Calculated properties

When Ru4Co2PdNi in Amm2 is calculated with hybrid DFT (HSE06), the density of states within about 0.2 eV of the Fermi energy is 0.427 states/eV per atom, the spin polarization ratio near the Fermi energy is 7.98 % and the largest atomic spin magnetic moment is 2.238 μB.
We ran DFT (LDA) on Pt4Co4Ge in I4/mmm and found that its density of states within about 0.2 eV of the Fermi energy is 1.124 states/eV per atom, its spin polarization ratio near the Fermi energy is -53.30 %, its shear modulus (VRH average) is 96.66 GPa, its aggregate Young's modulus Y (VRH) is 256.4 GPa, its c11 is 360.3 GPa and its c12 is 157.2 GPa.
When RbRuO3 in R-3m is calculated with LAK (remark: doubtful: the average over energy may be far from the value at the Fermi level itself, and can even change the other way), the density of states within about 0.2 eV of the Fermi energy is 0.499 states/eV per atom.
We ran SOGGA on V2Ru3Ir3 in R-3m, rhombohedral and found that its density of states within about 0.2 eV of the Fermi energy is 0.757 states/eV per atom.